compound & symmetry & case & functional & remark & result \\
\hline
gaseous NbF4(OiPr) & - & name: tetrafluoro(isopropoxo)niobium & PBE0-D3(BJ)//ωB97X-D3(BJ) & not checked against measurements; the ion is at best metastable & adiabatic ionization energy 10.01 eV \\
hydroxylated monoclinic ZrO2(-111), with 4.5 bridging OH per nm² & - & reaction O-H* + Zr(OMe)4 → O-Zr(OMe)3* + MeOH (first ligand exchange), 1.33 nm² cell & r2SCAN+rVV10 & - & H-O distance at the transition state (a bond that the reaction forms) 1.18 Å; Zr-O distance at the transition state (a bond that the reaction forms) 2.05 Å; O-H distance at the transition state (a bond that the reaction breaks) 1.24 Å; Zr-O distance at the transition state (a bond that the reaction breaks) 2.33 Å; lower bound on the transition state's imaginary frequency 754 cm-1 \\
reaction of 1,3-cyclohexadiene (chd*) to cyclo[CH$_2$CHCHCHCHCH]* + H* on PF$_3$-covered Mo(110) with 3.6 PF$_3$ per nm² & - & 1.12 nm² cell, chd: 1,3-cyclohexadiene & harmonic transition-state theory on RPBE//rev-vdW-DF2 & any barrier to entering the layer is left out; may be too fast, as any rise to the separated fragments isn't counted & log10 of the reaction probability per collision from the gas (300 °C, if the layer doesn't block it) -2.9 \\
acidic Sn–O hydrolysis (cluster: Sn(OH)-OSnOH, model for: SnO, etchant: aq. H$_3$O⁺) & - & reactants plus 3 explicit H2O, etchant conc. 1 M, hydrolysis route & B3LYP-D4/C-PCM & this method missed its lab check; rough, as its top isn't a saddle; the metal has fewer neighbors than in many solids, so may react far more easily than its film; the metal may hold too few waters; ωB97M-V's barriers on metals are below measured ones; forms with a further bridge, which can be much lower, were left out & Gibbs energy rise at 25 °C (between the two points that set ωB97M-V's barrier) 44.3 kJ/mol \\
missing O atom with Se added, near the boundary of amorphous SiO$_2$ on amorphous InGaZnO$_4$ & - & at a depth of 1.3 Å in amorphous InGaZnO$_4$ from interface 1 & HISS & one site in one model; a metastable level in HSE06; the glass itself may hold the carrier; includes a wider rearrangement of the stack; the same calculation in HSE06 missed its lab check & transition level above valence band of amorphous InGaZnO4 (+2/+1) 2.94 eV \\
F diffusion toward the bulk at the Rh(111) surface & - & the most weakly bound atom of an adsorbed layer of 5.3 F atoms/nm² (3 per cell), with the others left on the surface, from its most stable site on the surface to that 2.15 to 4.3 Å deep & rev-vdW-DF2 & not checked against measurements; a lower route may have been missed & overall barrier (without zero-point energy) 5.77 eV; zero-point correction to the barrier 0.02 eV; rate prefactor (300 °C) 8.3e+11 s⁻¹ \\
amorphous GeSe & - & reaction Ge-Ge + NH3 → Ge-NH2 + H-Ge of one molecule with one Ge-Ge bond, lowest found in a search over such bonds & r2SCAN+rVV10 & barely checked against measurements; a learned potential made the glass; probably about 0.2 eV too low, to judge by coupled cluster on molecules & transition-state energy (relative to the free gas and the empty glass) 1.02 eV \\
germanium (111) surface, fully hydrogen-terminated with one H per top Ge atom, after adsorbing 0.8 HF per nm² & - & 1.25 nm² supercell & rev-vdW-DF2//r2SCAN+rVV10 & a rebuilt layer, which a real surface needn't reach; r2SCAN+rVV10 missed its lab check on level shifts & shift of the vacuum level from the unmodified surface (against the potential deep in the slab) 0.48 eV \\
cubic tantalum & Im$\bar{3}$m & N_i at the ⟨100⟩ edge dislocation, slip vector ⟨100⟩ on (011), line sense along ⟨011⟩, one defect per 9.3 Å of dislocation length & r2SCAN on PBEsol geometries & this method missed its lab check & binding energy to the dislocation (positive if they attract) 0.52 eV \\
Si dangling bond (back-bonded to two Ge and one O) near the HfO$_2$/SiO$_2$/Si$_{0.75}$Ge$_{0.25}$(001) interface with Si$_{0.75}$Ge$_{0.25}$ strained to Si & - & 0.4 Å into the Si0.75Ge0.25 from interface 4, the lower (001) face of Si0.75Ge0.25 against SiO2, total charge 0, reaction: Si-H + H2S → Si-SH + H2 & r2SCAN+rVV10 & one path at one site in one model; the products have a lower arrangement; not checked against measurements & energy of the final state relative to the neutral passivated site alone and H2S in the gas -0.36 eV \\
reaction acac* → CH3CCHC(CH3)O* + O* on Al/Cu-terminated η2-CuAl(001) (axes b < c < a) & - & acac: acetylacetonate & harmonic transition-state theory on rev-vdW-DF2 & this method missed its lab check on barriers & log10 of the forward rate constant in s⁻¹ (200 °C) 8.9; log10 of the forward rate constant in s⁻¹ (300 °C) 9.3; log10 of the forward rate constant in s⁻¹ (400 °C) 9.7; log10 of the backward rate constant in s⁻¹ (300 °C, per site at unit coverages) 5.4 \\
zincblende gallium arsenide & F$\bar{4}$3m & Nb-for-Ga substitution (Nb$_{Ga}$), total magnetic moment 1 μB for q = +1 and 2 μB for q = 0 & r2SCAN + one-dimensional multiphonon theory with HSE06 coupling & other routes probably dominate; such values missed their lab check badly, and real capture can be far faster & direct multiphonon capture cross-section at 300 K (hole capture at charge 0) 6.9e-18 cm² \\
(101)-oriented alpha-cristobalite SiO$_2$ with a silanol number of 4.9 OH/nm2 (all single silanols) & - & reaction O-AlMeCl* + H2O → O-AlMe(OH)* + HCl (co-reactant's ligand exchange; following O-H* + AlMe2Cl → O-AlMeCl* + CH4; the grafted Al is bonded to one O and one OH of the surface), cell area 1.63 nm² & HSE06-D3(BJ)//r2SCAN+rVV10 & not checked against measurements & reaction energy (from the separated reactants to the separated products) 0.22 eV; reaction energy (from the separated reactants to the adsorbed products, before desorption) -0.07 eV; desorption energy of the gaseous product 0.29 eV \\
alpha-quartz GeO2 & P3121 & Al on Ge's site next to N on O's site, charge 0, spin 1, about C1 symmetry, nucleus: O with 1 Al at 1.71 Å and 1 Ge at 1.71 Å, 2.82 Å from the atom with the most spin & r2SCAN on HSE06 geometries & in a test radical the isotropic part was over 25% off the all-electron value & isotropic ¹⁷O hyperfine coupling a -4.27 MHz; axial ¹⁷O hyperfine coupling b (A∥ = a + 2b) -2.94 MHz \\
Al diffusion along the (20-21)[1-210] symmetric tilt grain boundary in hcp Ru & - & - & PBEsol & the same calculation in r2SCAN missed its lab check & segregation energy from its most stable site in bulk Ru (negative if bound) -0.63 eV \\
Ga_Si near the Si$_3$N$_4$/GaN polar-face interfaces & - & 5.0 Å into the amorphous Si3N4 from interface 2, the N face, (000-1), of GaN against Si3N4, at a site bonded to 4 N & HSE06 & one site in one model & net spin moment (charge state +1) 0.00 μB; length of the Ga atom's shortest bond, to N (charge state +1) 1.868 Å; intrinsic atomic orbital (IAO) charge of the Ga atom (charge state +1) 0.90 e \\